Within r²SCAN+rVV10, Bi substituting for S (next to 3 Mo) in WMo3S4Te4 [P-6m2] (1 in 16) is found to have a substitution energy of 2.1 eV.

In experiments on FePd3 (Pm-3m), the ordered moment is 2.73 μB (AuCu3 type, for Fe, literature value, atomic order possibly incomplete). Within LDA, L12 FePd3 [Pm-3m] is found to have a density of states within about 0.4 eV of the Fermi level of 1.073 states/eV per atom, a spin polarisation near the Fermi level of -50.62 % and a largest spin moment on one atom of 3.224 μB.